{"compound": "HgZnSe2", "space_group": "C2/c", "method": "DFT-r2SCAN", "net magnetization [μ_B/atom]": 0.0}
{"compound": "MnGaAlTe4", "space_group": "Pmn21", "method": "r²SCAN+rVV10", "net magnetization [μ_B/atom]": 0.0}